Zn2BeO3 in Cc, #9 | r²SCAN | formation energy -2.0 eV per atom
OsSe6 in P-3m1 | r²SCAN+rVV10 | formation energy 0.2 eV per atom
Nb4Si in P4_2/mmc, #131 | r²SCAN | formation energy -0.3 eV per atom
PtIn2Te5 in R-3m, #166 | r²SCAN+rVV10 | formation energy -0.4 eV per atom
TaVS6 in Pm | r²SCAN | formation energy -0.8 eV per atom
Gd2SnO4 in P2_1/c, #14 | r²SCAN+rVV10 | formation energy -3.1 eV per atom
Co8(AsPO7)(P2O7)3 in P1, #1 | r²SCAN+U | formation energy -2.0 eV per atom
GaGe in Imm2, #44 | r²SCAN | formation energy 0.1 eV per atom
Mg3NiSb in P2, #3 | r²SCAN+rVV10 | formation energy -0.2 eV per atom
MnAl5 in P-62m, #189 | r²SCAN | formation energy -0.1 eV per atom
Rb3Ba5Ni4Ir4O24 in P-6m2, #187 | r²SCAN | formation energy -1.6 eV per atom
FeAlSb in P3m1, #156 | r²SCAN+rVV10 | formation energy 0.0 eV per atom
Mg3B6C8 in P6_3, #173 | r²SCAN | formation energy -0.2 eV per atom
SrCu2Sn2Bi4 in P1, #1 | r²SCAN | formation energy -0.2 eV per atom
Y5C3P in Pbam, #55 | r²SCAN | formation energy -0.7 eV per atom
V5WO15 in Cm, #8 | SCAN | formation energy -2.4 eV per atom
K2BaBi3MnFe5O15 in P-1, #2 | r²SCAN | formation energy -1.7 eV per atom
Ba2NbAs3 in Pnma, no spin | r²SCAN | formation energy -1.1 eV per atom
Mg2MoSe3 in P1, #1 | r²SCAN+rVV10 | formation energy -1.1 eV per atom
Ba2SrGe2 in Pm, #6 | r²SCAN | formation energy -0.7 eV per atom
Ti2Pt3Ag in P4/mmm, #123 | r²SCAN | formation energy -0.7 eV per atom
iron(II) oxide in C2/c, #15 | HSE06 | formation energy -1.5 eV per atom; vs experiment: FeO (Fm-3m): formation enthalpy -271.9 kJ/mol, or -1.409 eV/atom (298 K)
TiNi2Si2Bi in Pmn2_1, #31 | r²SCAN | formation energy -0.5 eV per atom
VFe in Fd-3m, #227 | OFR2 | formation energy -0.1 eV per atom